Rb<sub>5</sub>CuSbAs in R3m, No. 160 by DFT (PBEsol) => E<sub>f</sub> -0.30 eV/atom